First-principles data

AlRhPu [P6̄2m] was studied in BLYP+SOC (remark: not the ground state), where its magnetic moment equals 1.51 μB/atom.
Within PBEsol, Ni₅Pd₂Fe [I4/mmm] is found to have a magnetic moment of 0.80 μB/atom.
In experiments on CsNiF3 (phase not stated), the saturation moment per atom is 0.12 μB (4.2 K, not the form ordering near 2.7 K). Within HSE06, 2H-cesium nickel fluoride (collinear AFM, moments changing sign from one (0001) plane to the next) is found to have a magnetic moment of 0.00 μB/atom.
Cu₆Pt₅Ni₃Co₂ [P1] (P1-type order, 47% pairs of dissimilar atoms) was studied in r2SCAN, where its magnetic moment equals 0.43 μB/atom.
MnBa₂TeO₆ [I4/mmm] was studied in HSE06 (remark: not the ground state), where its magnetic moment equals 0.50 μB/atom.
Within TASK, CsVCl₃ (cesium vanadium trichloride) [P6₃/mmc] is found to have a magnetic moment of 0.60 μB/atom.
Within WC, Ag₃Mn [Pm3̄m] (remark: not the ground state) is found to have a magnetic moment of 1.06 μB/atom.
Within r2SCAN, Ni₆PdIr₂Mn₃ [Pmm2] is found to have a magnetic moment of 1.17 μB/atom.
Within vdW-DF-cx, MnF₃ (manganese(III) fluoride) [Pm3̄m] (collinear AFM, moments changing sign from one (110) plane to the next) is found to have a magnetic moment of 0.00 μB/atom.
Within PBEsol, Ru₃Mo₂Co [P6̄m2] (cell parameters taken from WMo₂Ru₃) is found to have a magnetic moment of 0.28 μB/atom.
GaRuMn₂N [P4/mmm] was studied in LDA, where its magnetic moment equals 0.61 μB/atom.
Ti2AuAg [Pmm2] was studied in SCAN+rVV10, where its magnetic moment equals 0.56 μB/atom.
Within vdW-DF2, NiAu₆V [P4/mmm] is found to have a magnetic moment of 0.00 μB/atom.
Within r2SCAN, B19 AuTi [Pmma] (at 5 GPa) (remark: doubtful) is found to have a magnetic moment of 0.54 μB/atom.
AlNiCo₂ [Fm3̄m] (+1.6% axial strain along [111] at fixed cross-section) was studied in PBEsol, where its magnetic moment equals 0.60 μB/atom.
Within rMS-RPBEl, NiZrO3 [R-3] is found to have a magnetic moment of 0.40 μB/atom.